DFT results

interstitial O in amorphous In-Ga oxide (In:Ga = 2:1), at a site where it rests at charge 0 as a peroxide ion, with O bonded to Ga at 2.03 Å, In at 2.17 Å, In at 2.58 Å, and O bonded to Ga at 2.13 Å, In at 2.23 Å, Fermi level at the conduction band minimum, against ½O2
functional: HSE06 (relaxed in HSE06)
remark: a learned potential made the glass; not checked against measurements, and a related check on crystals missed; one site in one model
E^f (q = 0): 0.70 eV
E^f (q = -1): 0.91 eV
E^f (q = -2): -0.31 eV

fluorine incorporated in place of oxygen in the amorphous Ga₂O₃ network, mean over 8 sites with 3 Ga around the defect's anion, Fermi level at the conduction band minimum, against ½F2 and ½O2
functional: DFT-HSE06
remark: a learned potential made the glass; not checked against measurements
E^f (q = +1): 0.73 eV

interstitial fluorine in amorphous gallium zinc oxide (Ga:Zn = 1:1), site where it relaxes to a fluoride ion in charge state -1, F coordinated to two Zn atoms at 1.96 and 2.09 Å, EF at the CBM, relative to ½F₂
functional: DFT-HSE06
remark: a learned potential made the glass; not checked against measurements; one site in one model
E^f (q = -1): -3.49 eV

Mo(cyclo[CCHCHCHCH]) adsorbed on Mo/N-terminated β-Mo2N(001)
functional: r²SCAN+rVV10//rev-vdW-DF2
remark: the same calculation in rev-vdW-DF2 missed its lab check
formation energy (reference species: Mo(s), CH₄(g), H₂(g)): 6.23 eV

interstitial H near the interface of Al2O3 on 4H-SiC(0001), 2.5 Å into the 4H-SiC from interface 1, the Si face, (0001), of 4H-SiC against Al2O3, bonded to 1 C + 1 Si at charge +1, bonded to 3 Si at charge -1, Fermi level at the VBM of 4H-SiC, against H2 molecules
functional: DFT-r2SCAN
remark: one site in one model; its depth differs with its charge; not checked against measurements
defect formation energy E_f for q = +1: 0.66 eV

B* on Al/Rh-terminated RhAl(110)
functional: RPBE//rev-vdW-DF2
remark: the same calculation in rev-vdW-DF2 missed its lab check
formation energy with BH₃(g) and H₂(g) as reference states: -0.30 eV

Co/Si-terminated CoSi(100) with adsorbed CH₂
functional: optB88-vdW//rev-vdW-DF2
remark: the same calculation in rev-vdW-DF2 missed its lab check
formation energy with CH₄(g) and H₂(g) as reference states: 0.83 eV

CH2CH2OH adsorbed on Mo(110) precovered with 2.7 CH2CHCH2 per nm², 1.12 nm² cell
functional: rev-vdW-DF2
remark: this method missed its lab check on clean surfaces
energy of formation from CH₄(g), H₂O(g) and H₂(g): 1.34 eV
adsorption energy difference from the bare surface (positive if weaker): 0.45 eV

surface-bound CH₃C(C)C(CH₂)CH₂ on aluminum-terminated RuAl(100)
functional: RPBE//rev-vdW-DF2
remark: the same calculation in rev-vdW-DF2 missed its lab check
formation energy with CH₄(g) and H₂(g) as reference states: 8.04 eV

CHC adsorbed on (101̄1)-oriented ε-TaN terminated by nitrogen atoms
functional: r²SCAN+rVV10//rev-vdW-DF2
remark: the same calculation in rev-vdW-DF2 missed its lab check
formation energy with CH₄(g) and H₂(g) as reference states: 2.04 eV

SiH₂Cl(ads) on Si-terminated t-MoSi₂(112) with preadsorbed Si (16.9 nm⁻²), slab cell with a surface area of 1.24 nm²
functional: optB88-vdW//rev-vdW-DF2
remark: the same calculation in rev-vdW-DF2 missed its lab check on clean surfaces; the surface itself rearranges; the layer rearranges into a lower form than its reference; the layer has a lower arrangement that the search missed
energy of formation from SiH₄(g), HCl(g) and H₂(g): -1.80 eV

oxygen interstitial close to the amorphous HfO₂/amorphous SiO₂ interface, 0.7 Å into the amorphous SiO2 from interface 2, bonded to 1 Hf + 1 Si at charge 0, bonded to 2 Hf + 1 Si at charge -2, Fermi level at the VBM of amorphous HfO2, against O2 molecules
functional: HISS
remark: one site in one model; the defect moves or rebonds away from this site; not checked against measurements
defect formation energy E_f for q = 0: 0.45 eV

self-trapped holes (a peroxide at charge +2) in amorphous In-Zn oxide (In:Zn = 2:1), mean over sites at the top of the valence band, Fermi level at the conduction band minimum, against the perfect film
functional: DFT-r2SCAN
remark: a learned potential made the glass; not checked against measurements, and a related check on crystals missed
E^f (q = +2): 1.91 eV

interstitial O in amorphous In-Ga-Zn oxide (In:Ga:Zn = 10:1:1), at a site where it rests at charge 0 as a peroxide ion, with O bonded to In at 2.12 Å, Ga at 2.15 Å, and O bonded to In at 2.17 Å, In at 2.18 Å, Fermi level at the conduction band minimum, against ½O2
functional: HISS
remark: a learned potential made the glass; not checked against measurements, and a related check on crystals missed; a single hole may be bound too weakly; one site in one model; a lower form of another sort isn't counted
E^f (q = -1): -0.14 eV

CH adsorbed on Si-terminated NbSi2(10-12)
functional: r²SCAN+rVV10//rev-vdW-DF2
remark: the same calculation in rev-vdW-DF2 missed its lab check
formation energy with CH₄(g) and H₂(g) as reference states: 0.79 eV

Al(C₂H₅)(acac)* on Al–Ni-terminated NiAl(110), acac: acetylacetonate
functional: rev-vdW-DF2
remark: this method missed its lab check
reaction energy to form it from solid aluminum and gaseous CH₄, H₂O and H₂: 3.59 eV

CH3CH(CH3)O adsorbed on N/Ti-terminated TiN(100)
functional: optB88-vdW//rev-vdW-DF2
remark: the same calculation in rev-vdW-DF2 missed its lab check
energy of formation from CH₄(g), H₂O(g) and H₂(g): 0.64 eV

CH2CHO adsorbed on W(110)
functional: RPBE//rev-vdW-DF2
remark: the same calculation in rev-vdW-DF2 missed its lab check
energy of formation from CH₄(g), H₂O(g) and H₂(g): 1.75 eV

O vacancy near the SiO₂/Si₀.₇₅Ge₀.₂₅(110) interface, with Si₀.₇₅Ge₀.₂₅ strained to Si, 3.4 Å inside amorphous SiO₂ from interface 2, site coordinated by 2 Si, Fermi level at the valence band maximum of Si₀.₇₅Ge₀.₂₅, relative to O₂ molecules
functional: HISS
remark: one site in one model; not checked against measurements
defect formation energy E_f for q = +2: 6.07 eV
defect formation energy E_f for q = 0: 5.55 eV

cyclic adsorbate cyclo[CCCH₂CH₂CHCHCHCH₂] on a Rh(211) slab
functional: optB88-vdW//rev-vdW-DF2
remark: the same calculation in rev-vdW-DF2 missed its lab check
formation energy with CH₄(g) and H₂(g) as reference states: 6.14 eV

fluorine incorporated in place of oxygen in an amorphous oxide of In, Ga and Zn in the atomic ratio 1:1:2, oxygen position formerly bound to gallium (1.82 Å) and zinc (1.96, 1.97 Å), electron chemical potential at the CBM, atomic references ½F₂ and ½O₂
functional: DFT-r2SCAN
remark: a learned potential made the glass; not checked against measurements; one site in one model
E^f (q = +1): -0.87 eV

nitrogen incorporated in place of oxygen in an amorphous oxide of In, Ga and Zn in the atomic ratio 1:2:1, replacing O that had bonds to Ga (1.88 Å), Zn (2.03 and 2.12 Å) and In (2.32 Å), n-type limit (EF at CBM), ½N₂ and ½O₂ reservoirs
functional: HISS
remark: a learned potential made the glass; not checked against measurements, and a related check on crystals missed; a single hole may be bound too weakly; one site in one model
E^f (q = 0): 4.86 eV

surface-bound NH on silicon-terminated TaSi₂(101̄2)
functional: RPBE//rev-vdW-DF2
remark: the same calculation in rev-vdW-DF2 missed its lab check; the surface itself rearranges
formation energy with NH₃(g) and H₂(g) as reference states: -0.60 eV

O-vacancy defect near the SiO₂–4H-SiC(11̄00) interface, 3.2 Å into the amorphous SiO2 from interface 2, at a site bonded to 2 Si, Fermi level at the VBM of 4H-SiC, against O2 molecules
functional: HISS
remark: one site in one model; not converged with the cell's size; not checked against measurements
defect formation energy E_f for q = +2: 5.76 eV